DFT results

compound, functional, energy relative to the P21/c phase [meV atom⁻¹]
cubic HfO2, PBE+D3(BJ), 74.32